First-principles data

Compound  System  Functional  Remark  Result
calcium-doped wurtzite ZnO (25% of cation sites)  (0001) layer biaxially strained by 0%, one Zn$_{36}$Ca$_{12}$O$_{48}$ quasirandom cell, no configurational averaging  r2SCAN+rVV10  -  average length of bonds to Ca 2.220 Å
(111) CaTiO$_3$/CaHfO$_3$ perovskite SL  period of 2 + 2 cation planes, relaxed to zero stress, Pc symmetry  r2SCAN+rVV10  not checked against measurements  mean Ca–X distance (X = bonded atom) 2.450 Å; smallest nearest-neighbor distance around Ca 2.301 Å; Ca effective coordination number 7; maximum Ca displacement from the ideal position 0.35 Å; mean Ti–X distance (X = bonded atom) 1.971 Å; smallest nearest-neighbor distance around Ti 1.935 Å